## AuInSn (space group R-3m, No. 166)
DFT (r2SCAN) results
E_form: -0.19 eV atom⁻¹

## ScNbC2 (space group R-3m, No. 166)
PET-OMat-S (machine-learned potential) results
E_form: -0.62 eV atom⁻¹

## ordered LiAl0.5Ga0.5I4 (space group I-42m, No. 121)
r²SCAN+D3(BJ) results
remark: doubtful: it includes the strain energy of another functional's geometry
E_form: -0.89 eV atom⁻¹

## ScZnInO4 (space group R3m, No. 160)
WC results
remark: doubtful: it includes the strain energy of another functional's geometry
E_form: -2.32 eV atom⁻¹